## monoclinic Ga2O3, N_{O}-Fe_{Ga} pair, charge state +1, S = 5/2, at the Ga site coordinated by 6 O (average distance 2.00 Å) and the O site coordinated by 3 Ga (average distance 1.87 Å), approximately Cs symmetry
DD-PBE0 on HSE06 geometries results
summed spin population Σρ(Fe): 4.29 electrons
summed spin population Σρ(Ga): 0.03 electrons
summed spin population Σρ(N): 0.10 electrons
summed spin population Σρ(O): 0.58 electrons

## cubic Y2O3 (Ia-3), Fe_{Y} center, charge +1, spin 2, on the Y site with 6 O at a mean 2.28 Å, about Ci symmetry
r2SCAN on HSE06 geometries results
summed spin population Σρ(Fe): 3.54 electrons
summed spin population Σρ(O): 0.43 electrons
summed spin population Σρ(Y): 0.03 electrons